Simulation summary

| formula | space group | functional | calculated band gap [eV] |
|---|---|---|---|
| orthorhombic HLi2O4V | Pmn21 | GW (G₀W₀@r2SCAN) | 6.76 |
| orthorhombic HLi2O4P | Pnma | hybrid DFT (HSE06) | 7.14 |
| ZrGeP4 | I4/mcm | hybrid DFT (HSE06) | 0.00 |
| monoclinic Br6Na3Sc | C2 | r2SCAN+rVV10 | 3.70 |